First-principles data

According to DFT (r2SCAN), RhPd3Zn4 (Im-3m) has a modulus of rigidity of 62 GPa and a Young's modulus of elasticity of 167 GPa. At the DFT (r2SCAN) level, Mg4MnO5 (I4/m) shows a modulus of rigidity of 114 GPa and a Young's modulus of elasticity of 278 GPa. According to DFT (r2SCAN), U2OsC2 (I4/mmm) has a modulus of rigidity of 61 GPa and a Young's modulus of elasticity of 165 GPa. According to DFT (PBE), TbB3O6 (terbium metaborate) (P2_1) has a modulus of rigidity of 83.9 GPa and a Young's modulus of elasticity of 209 GPa.